Simulation summary

Q: What does PBEsol give for Si: silicon with 3 Cu added and 1 Si removed, in charge state +1, structure 7ec893?
A: The E − E_initial is -1.29 eV.

Task: estimate the DFT-r2SCAN result for HfO2: monoclinic HfO2 with 2 F and 1 N added, and 2 O removed, in charge state −1, structure 77924c.
Answer: E − E_initial -0.40 eV